DFT results

A neutral Lu-on-Re antisite (Lu_Re) in AlNiReLu in F-43m, #216 (32-atom host supercell, chemical potentials taken from the elemental phases) was studied in PBEsol, where its defect formation energy equals -0.29 eV.